At the DD-r²SCAN level, a Si–Zr defect pair (Si_Y–Zr_Y) in cubic yttrium oxide (in its lowest form at each charge) (remark: the supercell may bias an open shell's anisotropy; not checked against measurements) shows a lowest principal value of the elastic dipole (positive if it expands the crystal) (charge -1, Fermi level at the valence band top) of -9.4 eV, a middle principal value of the elastic dipole (positive if it expands the crystal) (charge -1, Fermi level at the valence band top) of 3.0 eV and a highest principal value of the elastic dipole (positive if it expands the crystal) (charge -1, Fermi level at the valence band top) of 4.8 eV. According to DLPNO-CCSD(T)/CBS//B3LYP-D4 plus ωB97M-V/SMD solvation with no outer waters, the aqueous equilibrium [Pt(H2O)4]²⁺ + Br⁻ ⇌ [PtBr(H2O)3]⁺ + H2O (remark: the same calculation in ωB97M-V/SMD missed its lab check; the method's mean absolute error on like measurements is 9.5 log units) has a log10 of the binding constant at 25 °C of 18.1. According to r²SCAN with semicore states, a Ga atom (bonded to 5 O at 1.85 to 2.10 Å) in amorphous In-Ga oxide (In:Ga = 1:5) (defect-free, quenched sample 6) (remark: such values missed their lab check; a learned potential made the glass) has a quadrupole coupling C_Q of ⁷¹Ga of -22.0 MHz. According to r²SCAN+rVV10//rev-vdW-DF2, the reaction CH3C(CH2)CH2* → tmm* + H* on Al/Cu-terminated η2-CuAl(001) (axes b < c < a) (tmm: trimethylenemethane) (remark: not checked against measurements) has a reaction energy (each species adsorbed separately) of -0.19 eV. At the r²SCAN with semicore states level, an O atom (bonded to 2 In and 2 Ga at 1.90 to 2.22 Å) in non-crystalline In-Ga oxide of metal composition In:Ga = 2:1 (defect-free, quenched sample 8) (remark: such values missed their lab check; a learned potential made the glass) shows a quadrupole coupling C_Q of ¹⁷O of 2.50 MHz. According to LDA, polar Pca2₁ ZrO2 with cation-site fractions of 12.5% La and 6.25% Mo (stress-free, one quasi-random Zr26La4Mo2O64 cell, uniform polarization reversal with oxygen crossing the cation planes, through Pbcm) (remark: not checked against measurements) has a switching barrier of 138.6 meV per formula unit, an energy of the reversed state relative to the start, with the dopants left in place of 1.0 meV per formula unit and a spontaneous polarization (half the charge switched along c) of 74.7 μC/cm². At the HSE06 on r²SCAN geometries level, an O atom (bonded to 1 In and 2 Ga; 2.67 Å from the defect) at an O vacancy holding one H (charge +1; as H on metal; the missing O was bonded to 3 In and 1 Ga; nearest metals In at 2.0 Å, In at 2.1 Å, Ga at 2.1 Å, In at 2.7 Å and Ga at 3.7 Å) in amorphous In-Ga oxide (In:Ga = 3:1) (remark: such values missed their lab check; a learned potential made the glass) shows a quadrupole coupling C_Q of ¹⁷O of 5.40 MHz. According to RPBE, a single C adatom on bare NiSi(010), in the setting Pnma, whose b is the shortest axis (remark: the same calculation in r2SCAN+rVV10 missed its lab check on barriers; the thin slab distorts; the surface is metastable, as it has a lower form) has a hopping diffusion barrier in the second easiest direction of 1.470 eV. According to harmonic transition-state theory on rev-vdW-DF2, the reaction Co(iPr-amd)2* + H* → Co(iPr-amd)* + HiPr-amd* on Co(0001) (HiPr-amd: N,N'-diisopropylacetamidine, iPr-amd: N,N'-diisopropylacetamidinate) (remark: this method missed its lab check on barriers; a lower minimum lies just before the saddle; DFT didn't follow the whole path) has a log10 of the forward rate constant in s⁻¹ (200 °C, per site at unit coverages) of 4.2, a log10 of the forward rate constant in s⁻¹ (300 °C, per site at unit coverages) of 6.0 and a log10 of the forward rate constant in s⁻¹ (400 °C, per site at unit coverages) of 7.2. According to rev-vdW-DF2//r²SCAN+rVV10, Hf(NEtMe)4 adsorbed on hydroxylated wurtzite ZnO(0001), with 5.6 bridging OH per nm² (coverage 0.69 per nm², intact) (remark: not checked against measurements; the slab has an unscreened polarization field; a bond of the surface opens) has an adsorption energy (negative if bound) of -2.27 eV. According to ωB97X-D3(BJ), gaseous AsMe2(SiMe3)⁺ (doublet, cation of: dimethyl(trimethylsilyl)arsine) has a zero-point energy of 5.082 eV. At the r2SCAN level, an O atom (bonded to 3 In and 1 Zn; to 2 In and 1 Zn without the defect; 3.47 Å from the defect) at an O vacancy (charge 0; the missing O was bonded to 3 In; nearest metals In at 1.5 Å, In at 1.9 Å, In at 2.7 Å, In at 2.8 Å and Zn at 2.9 Å) in non-crystalline In-Zn oxide of metal composition In:Zn = 5:1 (remark: such values missed their lab check; a learned potential made the glass) shows a quadrupole coupling C_Q of ¹⁷O of 2.66 MHz and a field-gradient asymmetry η of 0.27. At the r²SCAN+rVV10 level, the reaction Cr* + F* + Sn(acac)2(g) → Cr(acac)* + SnF(acac)(g) at a top Cr atom (originally bonded to 5 F) on fivefold-coordinated site on CrF3(01-12) (1.27 nm² cell) (remark: not checked against measurements) shows a reaction energy of the ligand's uptake of -1.79 eV. According to LAK on r²SCAN geometries, O-doped BP (F-43m, 6.7×10²⁰ cm⁻³, 1.56% of P sites substituted) (periodic array of neutral dopants, at the undoped r2SCAN lattice, site symmetry 3m, no spin-orbit coupling) (remark: not checked against measurements) has a shift on doping of the lowest level into which the conduction band edge splits (minority spin) of -0.081 eV, a spectral weight of the lowest level into which the conduction band edge splits (minority spin) of 57 %, a shift on doping of the second-lowest level into which the conduction band edge splits (minority spin) of 0.114 eV, a spectral weight of the second-lowest level into which the conduction band edge splits (minority spin) of 31 %, a shift on doping of the third-lowest level into which the conduction band edge splits (minority spin) of 0.389 eV and a spectral weight of the third-lowest level into which the conduction band edge splits (minority spin) of 10 %. According to r2SCAN, monoclinic (P21/c) Hf0.5Zr0.5O2 with Sr on 6.25% of the cation sites and Ta on 12.5% of the cation sites (stress-free, one quasi-random Hf13Zr13Ta4Sr2O64 cell) (remark: not checked against measurements) has a shortest edge of the pseudocubic cell of 5.153 Å, a middle edge of the pseudocubic cell of 5.215 Å and a longest edge of the pseudocubic cell of 5.319 Å. According to r²SCAN+rVV10//rev-vdW-DF2, surface SiH3CH3 splitting into CH3 and SiH3, all adsorbed, on Co/Si-terminated CoSi(100) precovered with 1.3 iPr-amd per nm² (1.56 nm² cell, iPr-amd: N,N'-diisopropylacetamidinate) (remark: the same calculation in rev-vdW-DF2 missed its lab check on clean surfaces' barriers; it may split as it lands; the barrier may be too high, as the path starts above the reactants' lowest state; the slab's lower magnetic state isn't used) has an activation barrier from the adsorbed reactant of 1.05 eV.